BCl3 on unpassivated amorphous Al2O3, coverage 0.90 per nm², reacted: split into BCl2 (on Al and O) and Cl (on Al), 1 B-Cl bond opened by rev-vdW-DF2//r²SCAN+rVV10 (remark: not checked against measurements; one small patch, and a learned potential made the glass; other products may be lower) -> ΔE_ads, reactive, from the gas phase (exothermic < 0) -2.96 eV
gaseous GeCl3(NEtMe), name: trichloro(ethylmethylamino)germane by binary-encounter-Bethe (BEB) theory on G0W0 levels//ωB97X-D3(BJ) (remark: not checked against measurements) -> 10 eV total electron ionisation (EI) cross-section 0.0827 Å², 12 eV total electron ionisation (EI) cross-section 0.391 Å², 15 eV total electron ionisation (EI) cross-section 2.91 Å², 20 eV total electron ionisation (EI) cross-section 8.54 Å², 30 eV total electron ionisation (EI) cross-section 16.5 Å², 50 eV total electron ionisation (EI) cross-section 22.9 Å²
cyclo[C(O)CH2CH2CCHCH2CH2CH](ads) + O(ads) → cyclo[C(O)CCH2CH2CHCCH2CH2](ads) + OH(ads) on Pt(111) by RPBE//rev-vdW-DF2 -> ΔE‡ from the separately adsorbed reactants 1.05 eV
InGaZnO4 quenched into the amorphous state at 3 K ps⁻¹, Zn atom (bonded to 4 O; 3.83 Å from the defect) at an O vacancy (charge +2; the missing O was bonded to 3 Ga; nearest metals Ga at 1.6 Å, Ga at 2.1 Å, Ga at 2.7 Å, Ga at 2.7 Å and In at 3.2 Å) by HSE06 on r²SCAN geometries (remark: such values missed their lab check; a learned potential made the glass; includes a lasting rearrangement of the glass) -> ⁶⁷Zn quadrupolar coupling constant C_Q 15.5 MHz
Ta-doped MgZnO2 (Pmc2₁), 6.25% Ta_Mg, 1.3×10²¹ cm⁻³, ordered alloy, periodic array of neutral dopants, at the undoped r2SCAN lattice, site symmetry 1, no spin-orbit coupling by HSE06 on r²SCAN geometries (remark: not checked against measurements) -> theoretical host bandgap before doping 3.844 eV
amorphous In-Zn-O with In:Zn = 2:1, In atom (bonded to 6 O; 3.95 Å from the defect) at an O vacancy holding one H (charge +1; as H on metal; the missing O was bonded to 3 In and 1 Zn; nearest metals Zn at 2.0 Å, In at 2.1 Å, In at 2.2 Å, In at 2.8 Å and In at 3.5 Å) by DFT (r2SCAN) (remark: not checked against measurements; a learned potential made the glass; without the cell's charged background, about 0.2 eV higher per unit of positive charge; with the core hole its sign may differ) -> initial-state contribution to the In 1s binding energy shift from the average over In atoms in the defect-free film 0.02 eV, initial-state indium 1s core-electron binding energy minus that of the same atom without the defect 0.07 eV
reaction Al(N(CH3)2)2(Cp)* → Al(N(CH3)2)(Cp)* + N(CH3)2* on Al-terminated NiAl(100) by optB88-vdW//rev-vdW-DF2 (remark: the same calculation in rev-vdW-DF2 missed its lab check; an adsorbate's ring lies on the surface, and has nearly left its metal) -> activation barrier relative to the adsorbed reactant 0.86 eV
AlH3(N(CH3)3) on the Al-terminated Ni2Al3(10-11) surface by optB88-vdW//rev-vdW-DF2 (remark: the same calculation in rev-vdW-DF2 missed its lab check on binding energies) -> harmonic Gibbs free energy of adsorption at 10 Pa and 200 °C -0.62 eV, harmonic Gibbs free energy of adsorption at 10 Pa and 300 °C -0.34 eV, harmonic Gibbs free energy of adsorption at 10 Pa and 400 °C -0.06 eV
amorphous InGaZnO_x (In/Ga/Zn molar ratio 2/3/1), O atom (bonded to 1 In and 2 Ga; 2.94 Å from the defect) at an O vacancy holding two H (charge +2; as one H on metal and a hydroxyl; the missing O was bonded to 1 In and 2 Ga; nearest metals Ga at 1.9 Å, In at 2.1 Å, Ga at 2.5 Å, In at 3.1 Å and Ga at 3.5 Å) by HSE06 on r²SCAN geometries (remark: such values missed their lab check; a learned potential made the glass) -> ¹⁷O quadrupole coupling constant (C_Q) 6.24 MHz
tetragonal rutile SnO2, Cu replacing Sn, total magnetic moment 2 μB for q = -1 and 1 μB for q = -2 by DD-r²SCAN -> ΔQ in the one-dimensional configuration coordinate diagram (-1/-2) 1.43 amu^½ Å, largest atomic displacement between the -1 and -2 charge states 0.14 Å
Si(100)-(2×1), with one OH and one H on each dimer, and every OH on the same side of the row, C atom (in C2H6Ga; bonded to 3 H and Ga; one of 2 alike) of the adsorbed product of the step O-H* + GaMe3 → O-GaMe2* + CH4, coverage 0.85 per nm² by r²SCAN on r²SCAN+rVV10 geometries (remark: the surface is metastable, as it has a lower form; the product may have lower forms) -> net Bader charge of the carbon atom in the ground state -0.35 e, Bader charge on C in the core-hole state, including the charge of the hole -1.19 e, Bader electrons gained by the adsorbate upon core-hole creation (overestimates the charge transfer) 0.12, initial-state ΔBE(C 1s) range across like atoms (max − min) 0.05 eV
tetragonal (P42/nmc) ZrO2 with Ga on 6.25% of the cation sites and compensating vacancies on 1.56% of the O sites, clamped to the polar phase's (001) plane at -2% biaxial strain, in its own lowest orientation, one quasi-random Zr30Ga2O63 cell by r²SCAN+rVV10 (remark: this method missed its lab check) -> energy referenced to the polar Pca21 film -13.6 meV per formula unit
bare (110) face of GaAs, C atom (bonded to F and 2 C; one of 2 alike) of intact adsorbed hexafluorobutadiene, adsorbed at a surface density of 0.74 × 10¹⁴ per cm² by r²SCAN+rVV10 -> internuclear distance of the carbon-fluorine bond 1.34 Å, shortest C-C bond distance 1.34 Å, C-C bond length (max) 1.49 Å, height above the topmost non-hydrogen atom of the adsorbate-free surface 2.4 Å
the gas-phase dissociative ionization e⁻ + MgPhCl → MgPh + Cl⁺ + 2 e⁻ by CCSD(T)//ωB97X-D3(BJ) (remark: not checked against measurements) -> thermodynamic threshold (T = 0 K) 17.78 eV
C on Si's site with added F near the interface of nitrided SiO2 on the polar faces of 4H-SiC, 5.8 Å into the 4H-SiC from interface 1, the Si face, (0001), of 4H-SiC against nitrided SiO2 by DFT (r2SCAN) (remark: one site in one model; a metastable level in HSE06; the same calculation in HSE06 missed its lab check) -> (+1/0) charge transition level above the VBM of 4H-SiC 1.62 eV, (0/-1) charge transition level above the VBM of 4H-SiC 1.29 eV
surface reaction SiFN(CH3)2_ads → SiN(CH3)2_ads + F_ads on C54-type TiSi2(131) terminated by both Si and Ti atoms (axis convention a < b < c) by RPBE//rev-vdW-DF2 -> activation barrier relative to the adsorbed reactant 0.09 eV
amorphous InGaZnO_x (In/Ga/Zn molar ratio 3/1/1), O atom (neighbours In at 2.04 Å (which has 4 O), In at 2.12 Å (5 O), In at 2.15 Å (5 O); 2.58 Å from the defect) at an O vacancy (charge +2; the missing O was bonded to 3 In; nearest metals In at 2.4 Å, In at 2.5 Å, In at 3.0 Å, Zn at 3.1 Å and In at 3.2 Å) by LAK on r²SCAN geometries (remark: such values missed their lab check; a learned potential made the glass) -> ¹⁷O quadrupole coupling constant (C_Q) 5.05 MHz, asymmetry parameter of the nuclear quadrupole interaction 0.19
Si(GeH3)(OH)F-GeH3 + H2O2 reaction in water (Si–Ge bond oxidation, cluster model of SiGe), 3 more waters included explicitly, 1 mol dm⁻³ etchant, oxidation proceeds stepwise by r²SCAN-D4/SMD//B3LYP-D4 (remark: this method missed its lab check; in ωB97M-V/SMD it lies below a neighboring minimum, so is no barrier from that side) -> free energy of TS1 (Si–O formation with H transfer) relative to the isolated reactants at 25 °C 30.9 kJ/mol
amorphous InGaZnO_x (In/Ga/Zn molar ratio 1/1/2), O atom (bonded to 2 In and 2 Zn; 2.46 Å from the defect) at an O vacancy with one H 2.1 Å away (charge -1; as H on metal; the missing O was bonded to 1 Ga and 3 Zn; the metals nearest to the vacant site are Ga at 1.5 Å, Zn at 1.7 Å, Zn at 1.8 Å, Zn at 2.0 Å and Zn at 3.3 Å) by HSE06 on r²SCAN geometries (remark: such values missed their lab check; a learned potential made the glass; it may ionize in a larger cell; metals trap two of the electrons, and in HSE06 such forms are almost never as stable as charge +1) -> ¹⁷O quadrupole coupling constant (C_Q) 1.92 MHz
GaN, Al replacing Ga complexed with Ca replacing Ga, charge +1, spin 1, about C1 symmetry, nucleus: Ga with 4 N at 1.92 to 1.96 Å, 4.05 Å from the atom with the most spin by PBEsol on HSE06 geometries -> ⁶⁹Ga nuclear quadrupole coupling eQV_zz/h 12.4 MHz, integrated spin magnetization in the atom's Voronoi volume -0.001 electrons
reaction SiHCl3* → SiHCl2* + Cl* on Si-terminated MnP-type RhSi(011) (axes b < a < c) precovered with 3.8 CH2CHCH2 per nm², slab area 1.58 × 10⁻¹⁴ cm² per cell by optB88-vdW//rev-vdW-DF2 (remark: the same calculation in rev-vdW-DF2 missed its lab check on clean surfaces' barriers; the layer has a lower arrangement that the search missed; the layer rearranges into a higher form than its reference, and a lower one may exist; any barrier to entering the layer is left out; the saddle is mainly another motion than the bond's breaking; further bonds break past the saddle) -> E_TS − E(gas-phase reactant) -0.24 eV
near-interface N_O plus H in an a-SiO2/a-InGaZnO4 stack, a-InGaZnO4 side of interface 1, d = 3.0 Å by HISS (remark: one site in one model; one charge is only metastable; the glass itself may hold the carrier; the passivant doesn't stay bonded at the defect; includes a wider rearrangement of the stack; an unsure charge correction; its depth differs with its charge; the same calculation in HSE06 missed its lab check) -> Fermi level above the amorphous InGaZnO4 VBM at which charge states +5 and +4 have equal formation energy 3.60 eV
OH-covered β-Ga2O3(010) (terminal hydroxyl density 5.8 nm⁻², bridging hydroxyl density 5.8 nm⁻²), C atom (in C5H7O2; bonded to O and 2 C; one of 2 alike) of reacted acetylacetone (enol) (split into C5H7O2 (on Ga) and H (on O)), adsorbed at a surface density of 0.73 × 10¹⁴ per cm² by r²SCAN on r²SCAN+rVV10 geometries (remark: other products may be lower) -> net Bader charge of the carbon atom in the ground state 0.84 e, Bader charge on C in the core-hole state, including the charge of the hole -0.36 e, Bader electrons gained by the adsorbate upon core-hole creation (overestimates the charge transfer) 0.19, initial-state ΔBE(C 1s) range across like atoms (max − min) 0.07 eV
Si-N bond breaking by HF(aq) plus H3O⁺(aq) in SiCN modeled as a SiF3-N(CH3)2 cluster, 3 more waters included explicitly, 1 mol dm⁻³ etchant with its components already associated, proceeds associatively, not by the lowest path found by ωB97M-V/C-PCM//B3LYP-D4 (remark: this method missed its lab check; ωB97M-V's Si-N barriers are far below those from measured etch rates) -> largest free energy barrier at 25 °C measured from the reactants or any preceding minimum 77.0 kJ/mol
amorphous In-Ga-O with In:Ga = 1:5, O atom (bonded to 1 In and 2 Ga; 3.33 Å from the defect) at an O vacancy holding one H (charge +1; as H on metal; the missing O was bonded to 1 In and 2 Ga; nearest metals Ga at 1.7 Å, In at 2.2 Å, Ga at 2.8 Å, Ga at 3.0 Å and Ga at 3.3 Å) by DFT (r2SCAN) (remark: such values missed their lab check; a learned potential made the glass; includes a lasting rearrangement of the glass) -> ¹⁷O quadrupole coupling constant (C_Q) 6.10 MHz, asymmetry parameter of the nuclear quadrupole interaction 0.04
one F atom replacing one O atom in amorphous Ga-Zn oxide (Ga:Zn atomic ratio 2:1) by hybrid DFT (HSE06) (remark: a learned potential made the glass; not checked against measurements; a lower hop is often missed; one hop doesn't show how mobile it is) -> standard deviation over sites of the lowest single-hop barrier for F migration, charge +1 0.36 eV
amorphous InGaZnO_x (In/Ga/Zn molar ratio 10/1/1), O atom (neighbours In at 2.11 Å (which has 5 O), In at 2.15 Å (6 O), In at 2.23 Å (4 O), In at 2.38 Å (6 O); 1.89 Å from the defect) at an O vacancy (charge 0; the missing O was bonded to 3 In; nearest metals In at 2.1 Å, In at 2.2 Å, In at 2.8 Å, In at 3.6 Å and In at 3.6 Å), broadening of 1 eV, energy axis shifted so the ZnO peak matches experiment by r²SCAN with half a core hole (remark: such values missed their lab check; a learned potential made the glass; it may ionize in a larger cell; includes a lasting rearrangement of the glass) -> O K-edge onset energy (σ = 0.25 Mb) 530.58 eV, center of mass of the O K-edge XAS spectrum between 528 and 548 eV 538.38 eV, E_peak (O K-edge XAS, peak 1 of 2) 533.2 eV, photon energy of O K-edge absorption peak 2 of 2 538.7 eV
quartz (SiO2) [P3221], C replacing Si complexed with Ge replacing Si, total magnetic moment 1 μB for q = +1 and 0 μB for q = 0 by HISS (remark: one vibration describes it poorly; the carrier changes its orbital on the way; from an extrapolated curve; such barriers missed their lab check, and real ones can be far lower) -> classical hole trapping barrier from configuration-coordinate potential energy curves, defect charge 0 before capture 0.38 eV, Marcus barrier for hole capture in charge state 0 0.19 eV
ZrSiO4 with an amorphous structure, one H2O molecule, at one cell's bottleneck, in a ring of 4 Zr, 2 Si and 6 O atoms, centred 2.03 Å from the nearest atom of the undisturbed glass, closest contact H to O 1.63 Å by transition-state theory on r²SCAN+rVV10 (remark: not checked against measurements; a learned potential made the glass; for the intact gas, which may also react with the glass; a lower path may be missing; uncertain by an order of magnitude or more; a real film may be far more permeable) -> log10 of that cell's dilute-gas permeability in mol/(m s Pa) at 200 °C -25.8, log10 of that cell's dilute-gas permeability in mol/(m s Pa) at 400 °C -22.9, log10 of that cell's dilute-gas permeability in mol/(m s Pa) at 900 °C -19.8
m-HfO2, Sc replacing Hf complexed with Ti replacing Hf, charge 0, spin 1/2, about C1 symmetry, nucleus: O with 3 Hf at 2.03 to 2.16 Å, 2.85 Å from the atom with the most spin by hybrid DFT (HSE06) (remark: a lower, rearranged state exists) -> integrated p spin density inside the atomic PAW sphere 0.032 electrons
MoO2Cl2* + SiI3* → MoO2Cl* + SiClI3* on Mo/Si-terminated t-MoSi2(110) by rev-vdW-DF2 -> d(Mo–Cl) at the transition state for the bond being cleaved 3.45 Å, Cl-Si separation at the saddle point for the nascent bond 2.59 Å, TS imaginary mode frequency with a frozen slab (absolute value) 35 cm^-1, net Bader charge of the adsorbate at the transition state -2.13 e, ZPE correction to E_a,fwd -0.02 eV
reaction of Mo(N(CH3)2)4 with Al(CH3)3 in the gas phase to give Mo(N(CH3)2)3(CH3) and Al(N(CH3)2)(CH3)2 by ωB97X-D3(BJ) (remark: a ground state's spin is unsure) -> new Mo–C bond length in the first product 2.11 Å, first-product Mayer bond order for the newly created Mo–C bond 1.09, q_Mo (Hirshfeld, product 1) 0.62 e